Simulation summary

formula, space group, system, method, result
Bi₃SbSe₂STe₃, Cm, -, PBE+D3, volume 31.1 Å³/atom
FeB-type TiSi, Pnma, "(001) surface, 9.9 Å film", PET-OMAD-S (machine-learned potential), surface energy 2.48 J/m2